Compound  System  Theory  Result
gaseous AlCl3(NMe3)⁺  doublet, in loosely held pieces, cation of: trichloro(trimethylamine)aluminium  ωB97X-D3(BJ)  closest Al-Cl distance 2.040 Å; Al–N distance 4.475 Å
gaseous AlCl3(thf)  name: trichloro(tetrahydrofuran)aluminium  ωB97X-D3(BJ)  shortest central atom–ligand distance d(Al–Cl) 2.105 Å; maximum Al–Cl distance (central atom to ligand) 2.119 Å; Al–O distance 1.884 Å; smallest chlorine–aluminum–chlorine angle 115 deg; largest angle subtended at Al by two Cl atoms 117 deg; minimum Cl-Al-O angle 101 deg